At the r2SCAN level, Ti on an Al site at the Σ7 (321)[-111] symmetric tilt grain boundary of CsCl-structured RuAl (substitutional at the most compressed Al site, one solute per 1.00 nm²) (remark: not checked against measurements) shows a segregation energy from a substitutional site in bulk RuAl (negative if bound) of 0.34 eV.